Calculated properties

I4/mmm K2MgH4(001) on I-4m2 KGa3(112) was studied in r2SCAN+rVV10, where its separation work equals 0.369 J/m2, its shortest interatomic distance across the interface equals 1.64 Å and its interface dipole equals -1.86 eV.
P-6m2 MoP(0001) on Fm-3m CeO2(111) was studied in r2SCAN+rVV10 (remark: this method failed a lab check: work of separation), where its separation work equals 2.67 J/m2.
Within r2SCAN+rVV10, Fm-3m Ag(111) on P312 SrGeTeO6(0001) (remark: this method failed a lab check: work of separation) is found to have a separation work of 0.400 J/m2.
Within r2SCAN+rVV10, MgPd (100)/rhodium(III) sulfide (100) (remark: this method failed a lab check: work of separation) is found to have a separation work of 2.30 J/m2.
aluminum (100)/tricalcium tungstate (001) was studied in r2SCAN+rVV10 (remark: this method failed a lab check: work of separation), where its separation work equals 1.37 J/m2.
Within r2SCAN+rVV10, SiGe (110)/magnesium iodide (01-11) is found to have a separation work of 0.495 J/m2, a shortest interatomic distance across the interface of 2.64 Å and an interface dipole of 0.118 eV.
Ba3In2O6 (001)/CaMg2As2 (10-11) was studied in r2SCAN+rVV10, where its separation work equals 1.16 J/m2, its shortest interatomic distance across the interface equals 1.96 Å and its interface dipole equals -1.34 eV.
Fm-3m Au(111) on Pnma ThS2(001) was studied in r2SCAN+rVV10 (remark: this method failed a lab check: work of separation), where its separation work equals 1.06 J/m2.
potassium (110)/silver (111), lattice match 2 was studied in r2SCAN+rVV10, where its separation work equals 0.969 J/m2, its shortest interatomic distance across the interface equals 3.10 Å and its Φ(film) − Φ(substrate) equals -2.11 eV.
Within r2SCAN+rVV10, YGa2 (11-20)/titanium disilicide (010) (Fddd), lattice match 3 is found to have a separation work of 2.51 J/m2, a shortest interatomic distance across the interface of 2.43 Å and a Φ(film) − Φ(substrate) of -0.0401 eV.
P63/mmc La(0001) on I41/amd HfSiO4(101) was studied in r2SCAN+rVV10 (remark: this method failed a lab check: work of separation), where its separation work equals 1.74 J/m2.
arsenic telluride (100)/zinc oxide (10-10) was studied in r2SCAN+rVV10, where its separation work equals 0.372 J/m2, its shortest interatomic distance across the interface equals 2.74 Å and its interface dipole equals -0.653 eV.